Task: estimate the r2SCAN result for the (100) surface plane of Sc2Ni2Sn in P4/mbm (film 10.5 angstroms in thickness).
Answer: electron work function 3.18 eV

Task: estimate the PBE+D3 result for the (10-11) surface of NaIn2 in P6/mmm (13.8 Å film).
Answer: electron work function 3.38 eV

Task: estimate the HSE06 result for the (100) surface plane of Rb2PtS2 in Immm (film 3.7 angstroms in thickness).
Answer: electron work function 3.40 eV

Q: What does PBEsol give for the (100) surface plane of epsilon-Ag3Sn (film 4.8 angstroms in thickness)?
A: The electron work function is 4.53 eV.